DFT results

In4P3Sb in I-42m by N12 -> K0 61 GPa
Ti3MoCu2 in P-3m1 by PET-OMat-S (machine-learned potential) -> K0 138 GPa
AgInTe2 in P-4m2 by PET-OMAD-S (machine-learned potential) -> K0 40 GPa; vs measured: AgInTe2 (chalcopyrite, I-42d): bulk modulus = 29.6 GPa
LiMnBr4 in I-4 by r²SCAN -> K0 6 GPa
Na6OS2 in P-3m1, no. 164 by GGA-PBEsol -> K0 34 GPa
Cd3ZnSeTe3 in R3m, no. 160 by GGA-PBEsol -> K0 45 GPa
Lu4Te5S in Pm by PET-MAD-S 1.6 (machine-learned potential) -> K0 35 GPa
NaTlSe2 in R3m by GGA-PBEsol -> K0 37 GPa
MgCd2ZnTe4 in R3m by GAM -> K0 30 GPa
Ta8SiGe3 in P422 by GGA-PBEsol -> K0 218 GPa
Cd4HgS4Se in R3m, no. 160 by PET-OMat-S (machine-learned potential) -> K0 50 GPa
Sc2GaC in R3m, no. 160 by PET-MAD-S 1.6 (machine-learned potential) -> K0 80 GPa
AgCu7 in Fm-3m by PET-OMat-S (machine-learned potential) -> K0 133 GPa
SnMoO4 in I41md by GGA-PBEsol (remark: not the ground state) -> K0 217 GPa
Cs2AgF5 in P4/mmm, no. 123 by HSE -> K0 16 GPa
HfNbCu in P4/nmm, no. 129 by PET-OMat-S (machine-learned potential) -> K0 133 GPa
Cu2Bi2O2SSe in P4mm by PBEsol+D3(BJ) -> K0 105 GPa
Ba3SrHf2SeS7 in P1 by GGA-PBEsol -> K0 30 GPa
ordered In0.8Al0.2As in R3m, no. 160 by GGA-PBEsol -> K0 58 GPa
Mg2HfZn3 in P4/mmm by GGA-PBEsol -> K0 73 GPa
BaPdSn2 in R-3m, no. 166 by MACE-MPA-0 (machine-learned potential) -> K0 41 GPa
KNaZn2As2 in P-3m1, no. 164 by GGA-PBEsol -> K0 38 GPa
MgZn7SSe7 in P3m1, no. 156 by PET-MAD-S 1.6 (machine-learned potential) -> K0 60 GPa
GaAlAsSb in P3m1, no. 156 by GGA-PBEsol -> K0 61 GPa
LiMoOsAl in F-43m, no. 216 by GGA-PBEsol -> K0 201 GPa
CaRu2Sb2 in I4/mmm, no. 139 by PET-OMat-S (machine-learned potential) -> K0 83 GPa
La2AsTe in R-3m, no. 166 by DFT-LDA -> K0 71 GPa
Ba2IrZnN in P4/mmm, no. 123 by GGA-PBEsol -> K0 67 GPa
Hf2PtNi in Amm2, no. 38 by GGA-PBEsol -> K0 178 GPa
PtGeSe2Te2 in P-1, no. 2 by rVV10 -> K0 50 GPa
LaAgW2O8 in I-4, no. 82 by PET-OMAD-S (machine-learned potential) -> K0 81 GPa
CsRbLi4BiSb in Pmm2, no. 25 by GGA-PBEsol -> K0 16 GPa